DFT results

LiMgSb (P4/nmm) was studied in optB88-vdW, where its elastic stiffness coefficient c33 equals 65.49 GPa and its elastic stiffness coefficient c44 equals 31.72 GPa. InAl2BP4 (P3m1) (+0.75% strain applied along the [0001] axis) was studied in PBEsol, where its wavenumber of the lowest-lying optical phonon at the Brillouin zone centre (negative if imaginary) equals 50.70 1/cm. Within PBE+U, TiO2 (titania) (C2221) (remark: doubtful) is found to have a m_h* (harmonic average over directions) of 1.518 m_0. Experiment gives TiO2 (anatase, I41/amd) a hole mass of 0.8 m_e. Cs4PbSnSe6 (Cm) was studied in PET-OMat-S (machine-learned potential) (remark: without LO-TO splitting), where its highest-frequency Γ mode without LO–TO splitting equals 247 1/cm. A two-dimensional (2D) nanosheet of SnSTe was studied in PBE, where its nearest-neighbor distance averaged over all atoms equals 2.590 Å, its vertical distance between the top and bottom atoms equals 4.215 Å, its unit-cell edge length a equals 3.701 Å, its b equals 22.04 Å and its Sn-site bond length averaged over the 6 nearest neighbours equals 2.948 Å. Within MACE-MPA-0 (machine-learned potential), NbTi5C2N2 (C2) is found to have a bulk elastic modulus of 221 GPa. Within HSE06, a two-dimensional (2D) nanosheet of Zr2SnPtS8 is found to have an E_vac − E_CBM of 5.02 eV. Fe4CoNi3 (P4mm) (+1.2% biaxial strain in the (100) plane) was studied in revPBE, where its density of electronic states g(E) within roughly 0.2 eV on either side of the Fermi level equals 0.965 states/eV per atom, its spin polarization ratio near the Fermi energy equals -55.74 % and its highest spin moment of any atom equals 2.582 Bohr magnetons.